First-principles data

[HSE06] C49 ZrSi2, -3% (001) biaxial strain (remark: without LO-TO splitting): highest phonon wavenumber at q = 0 (without LO–TO splitting) = 459 cm^-1
[PBEsol] Mg3Zn4S5Se2 [R3m] (remark: without LO-TO splitting): highest phonon wavenumber at q = 0 (without LO–TO splitting) = 396 cm^-1
[CHGNet 0.3.0 (machine-learned potential)] CoGe2 [Cmce], sheared by +3.6% between the [001] and [100] axes (remark: without LO-TO splitting): highest phonon wavenumber at q = 0 (without LO–TO splitting) = 179 cm^-1
[SevenNet-0 (machine-learned potential)] Ni5CoPtMn [P4/mmm] (remark: without LO-TO splitting): highest phonon wavenumber at q = 0 (without LO–TO splitting) = 266 cm^-1
[r2SCAN] SnInAgS4 [I-4] (remark: without LO-TO splitting): highest phonon wavenumber at q = 0 (without LO–TO splitting) = 345 cm^-1
[r2SCAN+D3(BJ)] PF3 [Ama2], pressurized to 1.5 GPa (remark: without LO-TO splitting): highest phonon wavenumber at q = 0 (without LO–TO splitting) = 845 cm^-1
[PBEsol] ordered In0.6Al0.4As0.2Sb0.8 [R3m], -1.5% (0001) biaxial strain (remark: without LO-TO splitting): highest phonon wavenumber at q = 0 (without LO–TO splitting) = 349 cm^-1
[rVV10] WMo3S6Te2 [P3m1], +2.4% biaxial strain in the (0001) plane (remark: without LO-TO splitting): highest phonon wavenumber at q = 0 (without LO–TO splitting) = 412 cm^-1
[PET-OMat-S (machine-learned potential)] Pt2LaSrAs2 [P-3m1] (remark: without LO-TO splitting): highest phonon wavenumber at q = 0 (without LO–TO splitting) = 192 cm^-1
[HSE06] ordered Hg0.25Mg0.75Se0.75Te0.25 [P3m1], +2.4% biaxial strain parallel to (11-20), zero out-of-plane strain (remark: without LO-TO splitting): highest phonon wavenumber at q = 0 (without LO–TO splitting) = 280 cm^-1
[HSE06] FeReB2 [Amm2] (remark: doubtful; without LO-TO splitting): highest phonon wavenumber at q = 0 (without LO–TO splitting) = 741 cm^-1
[r2SCAN] Sn2Ru [I4/mcm], -0.8% (100) biaxial strain (remark: without LO-TO splitting): highest phonon wavenumber at q = 0 (without LO–TO splitting) = 236 cm^-1